Simulation summary

- Y₂Rh₃PtGa₄ [No. 115]: r²SCAN PDOS(E_F) of yttrium 4d orbitals per eV per atom of Y 0.61, PDOS(E_F) of rhodium 4d orbitals per eV per atom of Rh 0.42, PDOS(E_F) of platinum 5d orbitals per eV per atom of Pt 0.13, PDOS(E_F) of gallium 4s orbitals per eV per atom of Ga 0.045, PDOS(E_F) of gallium 4p orbitals per eV per atom of Ga 0.35
- Sc5Pd2Au [I4/mcm]: r²SCAN avg. Bader vol. (Sc) 12.9 Å³, avg. Bader vol. (Pd) 28.6 Å³, avg. Bader vol. (Au) 37.7 Å³
- Rb₂AgNbO₄ [No. 82]: r²SCAN atomic volume 19 Å^3/atom
- HfTi₂Ni₂Pd₂As₄ [No. 6]: r²SCAN enthalpy of formation -0.8 eV/atom
- TlIrP₂S₇ [No. 5]: r²SCAN atomic volume 24 Å^3/atom
- Cs₃YU₂Te₆ [No. 12]: r²SCAN+rVV10 effective density of states for holes at T = 300 K 6.7e+20 cm⁻³, ΔE to next VB (same spin) 0.00 eV, energy distance to the opposite-spin VBM 1.43 eV
- TaMnRuSn [No. 216]: r²SCAN Pugh's ratio B/G 1.88, v_l 5.69 km s⁻¹, sound velocity v_T (shear mode) 3.17 km s⁻¹, average sound velocity 3.53 km s⁻¹, Debye temperature (Θ_D) 425 K, minimum lattice thermal conductivity 1.1 W/m-K
- La₂Ag₂Zn [No. 12]: r²SCAN bulk modulus K 54 GPa
- C2H6CsF2Ga [C2/c]: r²SCAN+rVV10 hole effective mass at 24° from the normal to the ab plane 3.9 m_e, effective mass of holes in a direction inclined at 5° to [101̄] 22 m_e, b-axis hole effective mass 39 m_e
- Fe3Ni4Pd [Pmma]: r²SCAN density of states at the Fermi level 0.46 per eV per atom
- C₄H₁₀N₁₂O₈ [No. 15]: r²SCAN+rVV10 N 2p orbital occupancy per atom 2.8, occupied N 2p band centre relative to the VBM -5.09 eV
- Y2AgZn2 [C2/m]: r²SCAN interband imaginary permittivity ε″ at 0.5 eV 106, interband imaginary permittivity ε″ at 0.75 eV 67, interband imaginary permittivity ε″ at 1 eV 46, interband imaginary permittivity ε″ at 1.25 eV 32, interband imaginary permittivity ε″ at 1.5 eV 21, interband imaginary permittivity ε″ at 2 eV 11
- Zr₂AlSn [No. 11]: r²SCAN bulk modulus K 109 GPa
- Ti₅AlSn₂ [No. 140]: r²SCAN principal component of the electric field gradient at the aluminum site 0.59 ×10²¹ V/m², EFG asymmetry (Al) 0.00, magnitude of e²qQ/h at the Al site 2.09 MHz, highest ν_NQR(Al) 0.628 MHz, principal component of the electric field gradient at the tin site 8.93 ×10²¹ V/m², EFG asymmetry (Sn) 0.76
- Ag₃ClF₄ [No. 9]: r²SCAN net magnetization 0.0 Bohr magnetons per atom
- Sr₂CaGeN [No. 123]: r²SCAN+rVV10 principal component of the electric field gradient at the nitrogen site -0.85 ×10²¹ V/m², EFG asymmetry (N) 0.00, magnitude of e²qQ/h at the N site 0.418 MHz, highest ν_NQR(N) 0.313 MHz
- FrAmCl₃ [No. 140]: r²SCAN+rVV10 magnetization 0.47 T
- Cu₂Au₅In [No. 139]: r²SCAN PDOS(E_F) of copper 3d orbitals per eV per atom of Cu 0.092, PDOS(E_F) of gold 5d orbitals per eV per atom of Au 0.093, PDOS(E_F) of indium 5s orbitals per eV per atom of In 0.11, PDOS(E_F) of indium 5p orbitals per eV per atom of In 0.44
- Y₅Hf [No. 65]: r²SCAN Hf-site μ_spin magnitude (incl. SOC) 0.44 μ_B, total spin mag. moment incl. SO coupling 0.46 μB per formula unit
- PtAgAu₆ [No. 123]: r²SCAN unscreened intraband plasma energy 6.52 eV, minimum principal-axis bare plasma energy ħω_p,min 6.26 eV, lowest plasmon excitation energy 23.01 eV, plasmonic figure of merit −ε′/ε″ at 633 nm 0.82, solar-weighted absorptance of an optically thick sample 28 %, VLT (10 nm film) 35 %
- lithium chlorosulfonate [No. 12]: HSE calculated energy band gap 6.4 eV
- Ti₄FeIr₅ [No. 123]: r²SCAN interband imaginary permittivity ε″ at 3 eV 27, interband imaginary permittivity ε″ at 5 eV 13
- Ba₂AuInO₄ [No. 123]: r²SCAN bulk modulus 94.3 GPa
- TlYGeCl6 [P312]: r²SCAN+rVV10 shifted to the HSE06 gap E_onset (direct absorption, α = 1/μm) 4.77 eV, calculated absorption onset relative to the band gap 0.23 eV, E_onset (direct absorption, α = 10/μm) 4.80 eV, α_dir(589 nm) 0.00 per μm, maximum theoretical PV efficiency for a 0.5-micrometer-thick absorber (direct absorption only) 0.0 %
- SrSnSeS [Pmm2]: r²SCAN+rVV10 atomic volume 28 Å^3/atom
- La₂PdZn₃ [No. 69]: r²SCAN interband imaginary permittivity ε″ at 0.5 eV 98, interband imaginary permittivity ε″ at 0.75 eV 58, interband imaginary permittivity ε″ at 1 eV 41, interband imaginary permittivity ε″ at 1.25 eV 32, interband imaginary permittivity ε″ at 1.5 eV 21, interband imaginary permittivity ε″ at 2 eV 9.9
- Na2Pb2Ge2O7 [P-3]: r²SCAN DOS effective mass m_d* of the conduction band 0.86 m_e, conduction band effective density of states N_c at 300 K 2e+19 cm⁻³, energy separation between the two lowest conduction bands 1.99 eV, effective mass of holes 2.2 m_e, hole density-of-states effective mass 2.3 m_e, effective density of states for holes at T = 300 K 8.8e+19 cm⁻³
- RbNpO4 [P21/c]: r²SCAN principal component of the electric field gradient at the rubidium site -4.60 ×10²¹ V/m², EFG asymmetry (Rb) 0.50, magnitude of e²qQ/h at the Rb site 14.9 MHz, highest ν_NQR(Rb) 7.73 MHz, principal component of the electric field gradient at the neptunium site 82.2 ×10²¹ V/m², EFG asymmetry (Np) 0.49
- Ca₂PdZn₃ [No. 166]: r²SCAN avg. Bader charge (Ca) 1.31 e, avg. Bader charge (Pd) -1.16 e, avg. Bader charge (Zn) -0.49 e
- CaPd2Al5 [Immm]: r²SCAN lightness (L*) 79, CIE 1976 a* coordinate 2, CIE b* -3, CIELAB chroma 3
- La₄Cu₂In₅ [No. 10]: r²SCAN spectral width of the indefinite-permittivity range 0.00 eV, ⟨ε_2^inter⟩ (800–2500 nm) 37
- CsBeI₃ [No. 12]: r²SCAN+rVV10 Pugh's ratio B/G 1.90, v_l 2.17 km s⁻¹, sound velocity v_T (shear mode) 1.21 km s⁻¹, average sound velocity 1.34 km s⁻¹, Debye temperature (Θ_D) 117 K, minimum lattice thermal conductivity 0.22 W/m-K